Computed values

Formula & Symmetry & Method & Magnetic anisotropy constant [MJ/m³] & Magnetic anisotropy energy [meV per magnetic atom] \\
\hline
tetragonal ordered CoGa0.2Al0.8 & P4/mmm & r²SCAN + spin-orbit coupling & 0.13 & 0.018 \\
orthorhombic CoMgLa & Cmcm & r²SCAN + spin-orbit coupling & 0.25 & 0.12 \\
tetragonal AlNi6Cr & P4/mmm & r²SCAN + spin-orbit coupling & -0.084 & -0.046 \\
tetragonal Ga2Rh4FeSc & P4/mmm & r²SCAN + spin-orbit coupling & 0.22 & 0.16 \\